DFT results

## silicon-I, Ti_Si defect, neutral defects, 1 × 10²⁰ cm⁻³, 300 K, RTA
HSE06 (partly with r2SCAN force constants) + T-matrix and Boltzmann transport results
remark: the same calculation in r2SCAN missed its lab check; from a small supercell, whose images affect the defect strongly
phonon frequency (below which 50% of the heat is carried): 1.5 THz
phonon mean free path (below which 50% of the heat is carried): 1500 nm

## B-O bond-breaking reaction in wet etching of borosilicate glass (modeled as a B(OH)F-OSi(OH)3 cluster) by aqueous H3PO4, explicit solvation by 3 further H2O, 1 mol dm⁻³ etchant, by an associative mechanism
PBE0-D3(BJ)/SMD//B3LYP-D4 results
remark: this method missed its lab check
Gibbs energy barrier at 25 °C (largest rise from the reactants or any minimum reached first): 47.7 kJ/mol
log10 of the Eyring rate per bond in s⁻¹ (25 °C, 1 mol/L of etchant): 4.4

## (111)-oriented SrTiO3/BaTiO3 perovskite superlattice, 3 and 1 cation planes in turn, stress-free, space group Cm, pseudocubic axes a ≤ b ≤ c
r2SCAN+rVV10 results
remark: this method missed its lab check; the cell is polar, so this may be a frozen ferroelectric's response; omits the quantum motion that keeps real SrTiO3 non-polar
soft-mode frequency along a: 88 cm-1
soft-mode frequency along b: 88 cm-1
soft-mode frequency along c: 100 cm-1
soft-mode share of the ionic permittivity along a: 0.71
soft-mode share of the ionic permittivity along b: 0.26
soft-mode share of the ionic permittivity along c: 0.50

## amorphous Al2O3 with 7.2 OH/nm², reaction O-H* + B2H6 → O-B2H5* + H2, in-plane cell area 1.11 nm²
rev-vdW-DF2//r2SCAN+rVV10 results
remark: r2SCAN+rVV10 missed its lab check on barriers; a higher saddle may lie on the way; includes a surface proton's move; one patch of a glass that a learned potential made; other bonds change too; the slab has a lower form
activation barrier (from the adsorbed state): 0.76 eV

## perovskite KNbO3, (001) film at 0% biaxial strain, space group R3m, pseudocubic axes a ≤ b, single domain at 0 K and fixed strain
LDA results
remark: the same calculation in r2SCAN+rVV10 missed its lab check; the cell is polar, so this may be a frozen ferroelectric's response
lowest principal static permittivity: 52.0
middle principal static permittivity: 91.4
highest principal static permittivity: 93.4

## a-InGaZnO (In:Ga:Zn = 4:2:3), O atom (bonded to 1 In and 2 Ga; 2.84 Å from the defect) at an O vacancy holding one H (charge +1; as H on metal; the missing O was bonded to 2 In and 2 Zn; nearest metals In at 2.0 Å, Zn at 2.2 Å, In at 2.3 Å, Zn at 2.6 Å and In at 3.4 Å)
LAK on r2SCAN geometries results
remark: such values missed their lab check; a learned potential made the glass
quadrupole coupling C_Q of ¹⁷O: 5.53 MHz

## single interstitial Zr atom in a-Ti37Al27C36, initial guess: largest voids, structure relaxed, mean across sites
r2SCAN results
remark: a learned potential made the glass
magnetic moment of Zr (at the easiest hop's saddle): 0.0 μB
distance from Zr to its nearest atom (at the easiest hop's saddle): 2.35 Å

## gaseous In(vinyl)2, name: divinylindium
binary-encounter-Bethe (BEB) theory on Hartree-Fock orbitals with an ωB97M-V threshold results
remark: not checked against measurements
electron-impact ionization rate coefficient (Maxwellian electrons, kT = 2 eV): 9.3e-16 m³/s
electron-impact ionization rate coefficient (Maxwellian electrons, kT = 3 eV): 5.2e-15 m³/s
electron-impact ionization rate coefficient (Maxwellian electrons, kT = 5 eV): 2.6e-14 m³/s
electron-impact ionization rate coefficient (Maxwellian electrons, kT = 10 eV): 1.1e-13 m³/s

## cobalt substituting for scandium at the Σ3 (112)[1-10] symmetric tilt grain boundary in L1_2 Al3Sc, solute coverage of one atom per 1.64 nm²
RPBE results
remark: not checked against measurements
segregation energy from a substitutional site in bulk Al3Sc (negative if bound) (most stable site): -1.05 eV

## densified amorphous SiO2, one triplet O2 molecule, at one cell's lowest site, centred 2.96 Å from the nearest atom of the undisturbed glass, closest contact O to O 2.88 Å
PBE0-D3(BJ) on r2SCAN+rVV10 geometries results
remark: not checked against measurements; the glass is a bond-switching model; the search can miss sites where the gas takes an electron or reacts
solution energy (from the free gas, negative if bound): -0.16 eV

## YIrGe2 (Immm), r2SCAN-optimized geometry with lattice parameters a < b < c
r2SCAN + Boltzmann transport with a constant relaxation time results
remark: this method missed its lab check on Hall coefficients for a constant mean free path; so anisotropic that a polycrystal's value can lie far from the mean
ordinary weak-field Hall coefficient at 295 K (negative if electron-like) (field along a): -20.0 ×10⁻¹⁰ m³/C
ordinary weak-field Hall coefficient at 295 K (negative if electron-like) (field along b): 4.85 ×10⁻¹⁰ m³/C
ordinary weak-field Hall coefficient at 295 K (negative if electron-like) (field along c): 3.20 ×10⁻¹⁰ m³/C
ordinary weak-field Hall coefficient at 295 K (negative if electron-like) (averaged over directions): -3.98 ×10⁻¹⁰ m³/C

## a-InGaZnO (In:Ga:Zn = 1:2:1), In atom (bonded to 6 O at 2.11 to 2.27 Å), sample 1, generated by quenching, no defect introduced
HSE06 on r2SCAN geometries results
remark: such values missed their lab check, which had only other elements; a learned potential made the glass; the sign means little, as η is near 1
quadrupole coupling C_Q of ¹¹⁵In: 167 MHz